First-principles data

Ga2HgSe2 (space group C2/m), (010) slab, d_slab = 7.5 Å by HSE06 -> electron affinity 3.67 eV
AlAgMg2Se4 (space group I-42m), (100) slab, d_slab = 8.9 Å by r2SCAN -> electron affinity 4.50 eV
MnZnF4 (space group P21/c), (010) surface, 9.6 Å film by HSEsol (remark: not the ground state) -> electron affinity 4.00 eV
CuScSrSSe2 (space group Cmcm), (110) slab, d_slab = 3.7 Å by PBEsol -> electron affinity 3.81 eV
BeSr3N2O (space group P4/mmm), (110) slab, d_slab = 7.9 Å by r2SCAN -> electron affinity 1.66 eV
In2Ga2S3Se3 (space group C2), (100) surface, 9.5 Å film by mBEEF -> electron affinity 5.08 eV
Ba4SbTe2Cl (space group I4/mmm), (100) slab, d_slab = 13.7 Å by r2SCAN+D3(BJ)-ATM -> electron affinity 2.37 eV
GaNi2Zr2Sb (space group I-42d), (110) slab, d_slab = 4.2 Å by r2SCAN -> electron affinity 3.77 eV
hafnium disulphide (space group R-3m), sheet, thickness of 3 layers by mTASK -> electron affinity 4.63 eV
Cu2HgIn2S5 (space group Cm), (010) surface, 7.9 Å film by PBEsol -> electron affinity 4.50 eV
Ca2AgAuAs2 (space group P-6m2), (11-20) surface, 6.6 Å film by r2SCAN -> electron affinity 4.17 eV
Zn3BeS2Se2 (space group R3m), (11-20) slab, d_slab = 7.6 Å by r2SCAN+D3(BJ)-ATM -> electron affinity 3.17 eV